## InGa₄PSb₄ in #82
DFT (PBEsol) results
formation energy: -0.14 eV per atom

## InAl₄BiSb₄ in #8
DFT (r2SCAN) results
formation energy: -0.21 eV per atom

## WIr₂Si₂ in #164
DFT (r2SCAN) results
formation energy: -0.23 eV per atom

## Ba₃SiSeS₃O in #160
DFT (r2SCAN) results
formation energy: -2.16 eV per atom

## Al₄Ga₂Sb₅As in #146
DFT (PBEsol) results
formation energy: -0.16 eV per atom

## Au₂InSi₃ in #115
optB88-vdW results
formation energy: 0.22 eV per atom

## PdZnAgCu in #99
optB88-vdW results
remark: doubtful: it relaxed to a cell whose proportions differ from the given one's by over 8%
formation energy: -0.11 eV per atom

## Rh3NiGa2 in Cmmm
optPBE-vdW results
formation energy: -0.43 eV per atom